{"formula": "AcAlO3", "sg": "Pm-3m", "xc": "DFT (r2SCAN)", "formation enthalpy [eV/atom]": -3.60}